HSE run on γ-TiAl in P4/mmm finished: density of states within about 0.4 eV of the Fermi level = 0.587 states/eV per atom, shear modulus (Hill average) = 84.68 GPa, Young's modulus (Hill average) = 206.4 GPa, elastic constant C11 = 229.1 GPa, elastic constant C12 = 60.27 GPa, elastic constant C13 = 82.39 GPa; vs expt.: TiAl (γ, P4/mmm): shear modulus 70.1 GPa, Young's modulus 175 GPa
r²SCAN run on PdZnO2 in R-3m finished: density of states within about 0.4 eV of the Fermi level = 0.612 states/eV per atom
vdW-DF-cx run on Co2Si3V in R3m, No. 160 finished: density of states within about 0.4 eV of the Fermi level = 0.492 states/eV per atom
r2SCAN-L run on AlGa2Ni2 in P-3m1, No. 164 finished: density of states within about 0.4 eV of the Fermi level = 0.276 states/eV per atom